* elemental silicon in Fd-3m, cubic, cleavage fracture on a (100) plane decorated with Sb_Si substitutional defects, 1.69 Sb per nm² or 1 per 4 primitive cells of the plane, neutral cell, cut between atomic planes 1.36 Å apart: r²SCAN (remark: not checked against measurements) W_sep(with Sb) − W_sep(pure) per Sb atom for rigid cleavage -3.11 eV, critical cleavage stress σ_c for rigid separation 31.5 GPa, relative shift of the maximum traction from the pure-crystal value -6.6 %